First-principles data

| compound | space group | case | theory | remark | result | experiment |
|---|---|---|---|---|---|---|
| rhombohedral CdMgTe$_2$ | No. 166 | - | HSE06 | - | calculated band gap 0.11 eV | - |
| orthorhombic NO$_2$SmZr | No. 31 | - | G0W0 from r2SCAN | 4f levels left out | minimum direct G0W0 band gap (r2SCAN starting point) 4.09 eV; difference between the direct and fundamental band gaps (G0W0 from r2SCAN) 0.06 eV | - |
| orthorhombic Cs$_3$N$_8$Si$_2$W$_2$ | No. 25 | - | r2SCAN | - | bulk modulus B 128 GPa | - |
| cubic Cd$_3$F$_{18}$Y$_4$ | No. 217 | - | r2SCAN | - | mass density 5.64 g/cc; ΔE vs. competing phases 62 meV atom⁻¹ | - |
| rhombohedral BCoO$_3$ | No. 167 | (10-14)-oriented surface, non-spin-polarized | r2SCAN | - | surface formation energy 1.29 J/m2 | - |
| monoclinic O$_3$W | No. 14 | - | r2SCAN | - | mass density 7.25 g/cc; ΔE vs. competing phases -49 meV atom⁻¹; cohesion energy 6.44 eV/atom | O3W (triclinic, P-1): density = 7.16 g/cm³, cohesive energy = 6.3084 eV per atom (0 K) |
| tetragonal BeLi$_2$O$_2$ | No. 122 | - | r2SCAN | - | mass density 2.36 g/cc; ΔE vs. competing phases -9 meV atom⁻¹; cohesion energy 4.92 eV/atom | - |
| rhombohedral As$_6$CaLa$_4$NaPt$_6$ | No. 148 | neutral vacancy on the La sublattice (V$_{La}$) | PBEsol | - | change in net magnetic moment per vacancy 0.00 μB | - |